First-principles data

crystal; space group; case; method; remark; result
rhombohedral ordered In₀.₅Ga₀.₅Se; #160; 2D slab, 2 layers; r2SCAN+D3(BJ); doubtful; EA 4.08 eV
trigonal CdSiCTe; #156; aluminum-on-silicon substitution, 1 in 9; PBE+D3(BJ); doubtful: it includes the strain energy of another functional's geometry; substitution energy -0.71 eV
SnSi5Ge5C; Cm; -; PET-OMat-S (machine-learned potential); -; formation energy from the elements 0.12 eV per atom
hexagonal GeC; #187; 2D slab, 1 layer; rev-vdW-DF2; -; calculated E_g 2.03 eV